DFT results

We ran DFT-r2SCAN on the 151Eu Mössbauer parameters of Eu(BH4)3 in Fm-3c and found that its isomer shift against EuF3 (Eu) is 0.1 mm/s.

When the 151Eu Mössbauer parameters of EuIrIn4 in Cmcm is calculated with DFT-r2SCAN, the isomer shift against EuF3 (Eu) is -9.8 mm/s, the quadrupole coupling (Eu) is 13.69 mm/s, the field gradient Vzz (Eu) is 10.9 ×10²¹ V/m² and the field gradient's asymmetry (Eu) is 0.11.

When the 151Eu Mössbauer spectrum of Eu2Pd2In in C2/c is calculated with DFT-r2SCAN, the isomer shift against EuF3 (Eu) is -6.5 mm/s, the quadrupole coupling (Eu) is 11.08 mm/s, the field gradient Vzz (Eu) is 8.82 ×10²¹ V/m² and the field gradient's asymmetry (Eu) is 0.94.

We ran DFT-r2SCAN on the 151Eu Mössbauer spectrum of K3EuGe3O8(OH)2 in Pnma and found that its isomer shift against EuF3 (Eu) is 2.2 mm/s.